DFT results

1. CsCl-type DyCd: DFT (PBEsol) formation enthalpy -0.3 eV per atom
2. In4GaAs4Sb (Cm), neutral As vacancy (site 2 of 4), 30-atom cell, from the pure elements: r2SCAN+SOC (remark: doubtful: it includes the strain energy of another functional's geometry) defect formation energy 2.7 eV
3. W2VSnS8 (Cm), Cr substituting for W (site 1 of 2), 1 in 4: rVV10 (remark: doubtful) a-axis lattice constant 24.78 Å, b-axis lattice constant 3.301 Å, c-axis lattice parameter 5.985 Å, avg. dopant–NN distance (6 neighbors) 2.418 Å, change in cell volume per atom -0.384 %
4. LiNiSO4F (P-1), neutral O vacancy (site 1 of 4), 32-atom cell: r2SCAN-L M_tot per cell 0.000 μB, largest atomic spin magnetic moment 1.681 μB
5. trigonal Co1 Cu2 Ni1 (P3m1, trigonal), (112̄0) face, 3.7 Å thick film: hybrid DFT (HSE06) calculated E_g 0.0 eV
6. trigonal C2 Si1 Ti2 W1 (P3m1, trigonal), neutral Va(Si) (next to 3 Ti and 3 W), 48-atom host supercell, chemical potentials taken from the elemental phases: DFT (r2SCAN) defect formation energy 1.4 eV
7. monoclinic Ag2 Al1 Cu3 (P2/m, monoclinic): r2SCAN+SOC calculated E_g 0.0 eV
8. triclinic Ga5 Rh3 (P1̄, triclinic), Cd(Ga) (site 3 of 5), site fraction 1/20: MACE-MPA-0 (machine-learned potential) substitution energy 1.1 eV
9. orthorhombic Ag2 Ca1 Se4 Si1 (I222, orthorhombic), (1 0 0) face, 10.6 Å thick film: hybrid DFT (HSE06) (remark: doubtful: the cells may differ in a second way, such as a distortion that only some of them made, so their differences needn't come from the stated change) calculated lowest direct bandgap 1.314 eV
10. orthorhombic Ca3 In3 Mg2 (Immm, orthorhombic), (0 1 0) face, 9.8 Å thick film: HSE12s calculated E_g 0.0 eV
11. orthorhombic Nb3 Ta13 (Amm2, orthorhombic), neutral Va(Nb) (next to 2 Nb and 6 Ta), Ta-rich case, periodic cell with 32 atoms: DFT (r2SCAN) defect formation energy 3.0 eV
12. hexagonal Ir1 Sn1 Zr1 (P6̄2c, hexagonal): r2SCAN-L DOS near E_F (about ±0.4 eV) 0.363 states/eV per atom